Calculated properties

| compound | case | method | remark | O 1s chemical shift in binding energy, referenced to the average of all O sites in the defect-free film [eV] |
|---|---|---|---|---|
| a-InGaZnO4 cooled at a rate of 3 × 10¹² K/s | O atom (neighbours Ga at 1.83 Å (which has 4 O), Zn at 1.89 Å (3 O), Zn at 1.97 Å (4 O); 2.54 Å from the defect) at an O vacancy holding one H (charge -1; as H on metal; the missing O was bonded to 1 Ga and 2 Zn; nearest metals Ga at 1.8 Å, Zn at 2.0 Å, Zn at 2.7 Å, Ga at 3.0 Å and Ga at 3.3 Å) | HSE06 ΔSCF on r2SCAN geometries | not checked against measurements; a learned potential made the glass; metals trap two of the electrons, and in HSE06 such forms are almost never as stable as charge +1; includes a lasting rearrangement of the glass; without the cell's charged background, about 0.2 eV higher per unit of positive charge | -0.45 |